First-principles data

At the r2SCAN+U level, Ba2Ni3F12 (P-1) (remark: the magnetic order is undecided) shows a magnetization M of 0.24 μB per atom. According to HSE06, TlAl4As5 (I-4) has a theoretical E_gap of 2.00 eV. At the r2SCAN level, W2Fe5Al3 (I4/m) shows a ρ of 9.90 g cm⁻³, an atomization energy per atom of 5.10 eV atom⁻¹ and a N(E_F) of 0.22 per eV per atom. According to r2SCAN, V5O11 (C2/m) (remark: the magnetic order is undecided) has a highest magnetic moment on any atom of 0.80 Bohr magnetons, a saturation magnetic polarisation J_s of 0.18 T, an absolute value of the spin polarization at E_F of 100 % and an energy of the lowest non-ferromagnetic order relative to the ferromagnetic state of 0.0 meV per magnetic atom. At the r2SCAN+U level, beta-GaO(OH) shows a magnetization M of 0.00 μB per atom. At the r2SCAN+rVV10 level, UMnSbN (P4/nmm) shows a highest magnetic moment on any atom of 3.81 Bohr magnetons, a saturation magnetic polarisation J_s of 0.00 T, an absolute value of the spin polarization at E_F of 0.0 % and an energy of the lowest non-ferromagnetic order relative to the ferromagnetic state of -65 meV per magnetic atom. At the r2SCAN level, C15 TiCo2 (Fd-3m) shows a ρ of 7.36 g cm⁻³, an energy above the convex hull of competing phases of 48 meV atom⁻¹, an atomization energy per atom of 4.94 eV atom⁻¹ and a N(E_F) of 0.72 per eV per atom. At the r2SCAN+U level, NiCoF6 (R-3) shows a theoretical minimum vertical gap between the valence and conduction bands of 1.81 eV.